ωB97M-V//ωB97X-D3(BJ) run on dissociative attachment process e + NbO2 → O + NbO⁻ in the gas phase (remark: not checked against measurements) finished: thermodynamic threshold (T = 0 K) = 5.21 eV
B2GP-PLYP-D3(BJ)//ωB97X-D3(BJ) run on the gas-phase dissociative ionization e⁻ + SiCl2 → SiCl⁺ + Cl + 2 e⁻ (remark: not checked against measurements) finished: thermodynamic threshold (T = 0 K) = 11.66 eV
ωB97M-V//ωB97X-D3(BJ) run on the gas-phase ion-pair formation e⁻ + Ru(NH2)2 → Ru(NH2)⁺ + NH2⁻ + e⁻ (remark: not checked against measurements; a ground state's spin is unsure) finished: thermodynamic threshold (T = 0 K) = 9.72 eV
r²SCAN-D4//ωB97X-D3(BJ) run on the gas-phase dissociative electron attachment e⁻ + C3H6 → CH3CCH2 + H⁻, parent molecule: propene (remark: not checked against measurements) finished: thermodynamic threshold (T = 0 K) = 3.62 eV
PBE0-D3(BJ)//ωB97X-D3(BJ) run on the gas-phase dissociative electron attachment e⁻ + TiCl3Br → TiCl3⁻ + Br (remark: not checked against measurements) finished: thermodynamic threshold (T = 0 K) = 1.11 eV
ωB97M-V//ωB97X-D3(BJ) run on gas-phase dissociative electron attachment e⁻ + GaH2(NHMe) → GaH(NHMe)⁻ + H (remark: not checked against measurements) finished: thermodynamic threshold (T = 0 K) = 2.20 eV
PBE0-D3(BJ)//ωB97X-D3(BJ) run on gas-phase dissociative ionization e⁻ + TaEtCl3 → TaEtCl2⁺ (rearranged) + Cl + 2 e⁻ (remark: not checked against measurements) finished: thermodynamic threshold (T = 0 K) = 11.26 eV
ωB97M-V//ωB97X-D3(BJ) run on gas-phase dissociative electron attachment e⁻ + Ge(OH)(Me-amd) → Ge(OH) + Me-amd⁻, Me-amd: N,N'-dimethylacetamidinato (remark: not checked against measurements) finished: thermodynamic threshold (T = 0 K) = 1.95 eV
PBE0-D3(BJ)//ωB97X-D3(BJ) run on dissociative (e,2e) reaction of gas-phase As(O)H2 leading to neutral As(O)H and the H⁺ ion (remark: not checked against measurements) finished: thermodynamic threshold (T = 0 K) = 15.42 eV
B2GP-PLYP-D3(BJ)//ωB97X-D3(BJ) run on gas-phase dissociative electron attachment e⁻ + Ta(CH2Ph)Cl4 → Ta(CH2Ph)Cl3⁻ + Cl (remark: not checked against measurements) finished: thermodynamic threshold (T = 0 K) = 1.92 eV
ωB97M-V//ωB97X-D3(BJ) run on the gas-phase dissociative ionization e⁻ + TiMeF2 → TiMeF + F⁺ + 2 e⁻ (remark: not checked against measurements) finished: thermodynamic threshold (T = 0 K) = 23.83 eV
CCSD(T)//ωB97X-D3(BJ) run on ion-pair production in the gas phase (e + SiH3(OH) → SiH2(OH)⁺ + H⁻ + e) (remark: not checked against measurements) finished: thermodynamic threshold (T = 0 K) = 10.50 eV